DFT results

Calculations on Sc2ZnAl2 (C2/m) with DFT (r2SCAN) yield a principal EFG component V$_{zz}$ at the Zn site of 4.17 ×10²¹ V/m², a Zn quadrupolar asymmetry parameter η$_{Q}$ of 0.14, an absolute value of eQV_zz/h at the zinc nucleus of 12.3 MHz and a highest Zn NQR frequency of 3.67 MHz.

With r²SCAN+rVV10, we obtain for Li3TlTh2Te6 (C2/m) a volume per atom of 31 Å3/atom.

Calculations on Ba$_{2}$Pd$_{6}$CuSi (#12) with DFT (r2SCAN) yield a Ba-5d N(E$_{F}$) per eV per Ba atom of 0.22, a Pd-4d N(E$_{F}$) per eV per Pd atom of 0.16, a Cu-3d N(E$_{F}$) per eV per Cu atom of 0.095 and a Si-3p N(E$_{F}$) per eV per Si atom of 0.60.

With DFT (r2SCAN), we obtain for V$_{2}$WSi$_{2}$ (#127) a CIE L* of 76, a CIELAB a* of 3, a CIELAB b* (+ yellow, − blue) of 4 and a CIELAB chroma C* of 5.

Calculations on BaAg$_{2}$O$_{2}$ (#141) with hybrid DFT (HSE06) yield a computed min. direct gap of 3.06 eV and a computed band gap with SOC of 2.98 eV.

With hybrid DFT (HSE06), we obtain for Rb$_{2}$PtI$_{4}$Br$_{2}$ (#139) a computed VBM–CBM gap of 1.0 eV.

Calculations on GdCo$_{3}$B$_{2}$ (#191) with DFT (r2SCAN) yield a mean Bader effective charge Q$_{B}$ of Gd of 1.44 e, a mean Bader effective charge Q$_{B}$ of Co of -0.15 e and a mean Bader effective charge Q$_{B}$ of B of -0.49 e.

Calculations on Sn(IO$_{3}$)$_{4}$ (#2) with r²SCAN+rVV10 yield a CBM effective mass of 0.96 m0.